formula	space group	method	result
Ga2FeTeO8	Cmmm	r²SCAN+U	distance between the nearest iron and oxygen atoms 1.88 Å; distance between the nearest tellurium and oxygen atoms 1.91 Å; distance between the nearest gallium and oxygen atoms 1.94 Å
VC10O6N3H8	C2	r²SCAN+rVV10	distance between the nearest nitrogen and hydrogen atoms 1.02 Å; distance between the nearest carbon and hydrogen atoms 1.07 Å; distance between the nearest carbon and oxygen atoms 1.22 Å; distance between the nearest carbon and nitrogen atoms 1.33 Å; distance between the nearest vanadium and oxygen atoms 1.63 Å
Ag2NaRb3H6	P-3m1	DFT-r2SCAN	distance between the nearest silver and hydrogen atoms 1.78 Å; distance between the nearest sodium and hydrogen atoms 2.45 Å; distance between the nearest rubidium and hydrogen atoms 2.82 Å
Ca3AgAu6Ge4	Imm2	DFT-r2SCAN	distance between the nearest gold and germanium atoms 2.54 Å; d_NN(Ge–Ge) 2.60 Å; d_NN(Au–Au) 2.80 Å; distance between the nearest silver and germanium atoms 2.82 Å; distance between the nearest calcium and gold atoms 3.07 Å; distance between the nearest calcium and germanium atoms 3.12 Å
AlPd2La	Pnma	DFT-r2SCAN	distance between the nearest palladium and aluminum atoms 2.58 Å; distance between the nearest lanthanum and palladium atoms 3.05 Å
In2Se	P-3m1	r²SCAN+rVV10	distance between the nearest indium and selenium atoms 2.93 Å
C18H12F4N2S2	P21/c	r²SCAN+rVV10	distance between the nearest carbon and hydrogen atoms 1.08 Å; distance between the nearest carbon and nitrogen atoms 1.28 Å; distance between the nearest carbon and fluorine atoms 1.34 Å; d_NN(C–C) 1.37 Å; distance between the nearest carbon and sulfur atoms 1.71 Å
W2TbTlO8	C2/c	DFT-r2SCAN	distance between the nearest tungsten and oxygen atoms 1.78 Å; distance between the nearest terbium and oxygen atoms 2.30 Å; distance between the nearest thallium and oxygen atoms 2.80 Å
La4PtTe2S	P2/m	r²SCAN+rVV10	distance between the nearest lanthanum and platinum atoms 2.91 Å; distance between the nearest lanthanum and sulfur atoms 2.96 Å; distance between the nearest lanthanum and tellurium atoms 3.23 Å
Ga4InAu3Ca2	P-4m2	DFT-r2SCAN	distance between the nearest gold and gallium atoms 2.50 Å; distance between the nearest indium and gallium atoms 2.71 Å; distance between the nearest calcium and gallium atoms 3.27 Å
C24H22Br6N4O2Pt	P-1	r²SCAN+rVV10	distance between the nearest hydrogen and oxygen atoms 0.97 Å; distance between the nearest nitrogen and hydrogen atoms 1.04 Å; distance between the nearest hydrogen and carbon atoms 1.08 Å; distance between the nearest nitrogen and carbon atoms 1.32 Å; d_NN(C–C) 1.36 Å; distance between the nearest platinum and bromine atoms 2.49 Å
GaPd14Ni	Amm2	DFT-r2SCAN	distance between the nearest nickel and palladium atoms 2.59 Å; distance between the nearest palladium and gallium atoms 2.61 Å; d_NN(Pd–Pd) 2.71 Å
C12H8Cl3NO2S	P-1	r²SCAN+rVV10	distance between the nearest hydrogen and nitrogen atoms 1.02 Å; distance between the nearest carbon and hydrogen atoms 1.08 Å; d_NN(C–C) 1.38 Å; distance between the nearest oxygen and sulfur atoms 1.44 Å; distance between the nearest carbon and chlorine atoms 1.73 Å
Ag2Mg5	Ibam	DFT-r2SCAN	distance between the nearest magnesium and silver atoms 2.80 Å
Ca2NF	R3m	DFT-r2SCAN	distance between the nearest calcium and nitrogen atoms 2.36 Å; distance between the nearest calcium and fluorine atoms 2.56 Å
Sm2NdK3O6	C2/m	DFT-r2SCAN	distance between the nearest samarium and oxygen atoms 2.37 Å; distance between the nearest neodymium and oxygen atoms 2.41 Å; distance between the nearest potassium and oxygen atoms 2.80 Å